Calculated properties

With DFT-PBEsol, we obtain for orthorhombic BiCuS4Zr [Imma] an atomic volume of 21.6 Å3/atom.
Calculations on trigonal CN4Ta3Ti2 [P3m1] with DFT (r2SCAN) yield a mean density of states in a window of roughly ±0.2 eV centred on EF of 0.307 states/eV per atom, a spin polarization near the Fermi level of 8.10 % and a maximum spin magnetic moment on a single atom of 0.579 μB.